Crystal	Space group	System	Method	Remark	Result
baddeleyite-type hafnium oxide	-	substitutional Sr impurity at the Hf site neighboring a substitutional Sn impurity at the Hf site (Sr_Hf–Sn_Hf), q = -1, S = 1/2, approximately C1 symmetry	PBEsol on HSE06 geometries	this charge is never the stable one	combined contribution of all hafnium atoms to the net spin magnetisation -0.01 electrons; combined contribution of all oxygen atoms to the net spin magnetisation 1.00 electrons; combined contribution of all tin atoms to the net spin magnetisation 0.00 electrons; combined contribution of all strontium atoms to the net spin magnetisation 0.01 electrons
ordered Hf₀.₅Zr₀.₅O₂	#7	substitutional Ta impurity at the Hf site neighboring a substitutional N impurity at the O site (Ta_Hf–N_O), spin-1/2 center of approximate C1 symmetry in the -1 charge state, on the O site bonded to 2 Hf and 2 Zr (mean bond length 2.19 Å), polar o-phase, Hf and Zr ordered on alternate (001) planes	r2SCAN on HSE06 geometries	-	combined contribution of all hafnium atoms to the net spin magnetisation 0.03 electrons; combined contribution of all nitrogen atoms to the net spin magnetisation 0.01 electrons; combined contribution of all oxygen atoms to the net spin magnetisation 0.22 electrons; combined contribution of all tantalum atoms to the net spin magnetisation 0.59 electrons; combined contribution of all zirconium atoms to the net spin magnetisation 0.15 electrons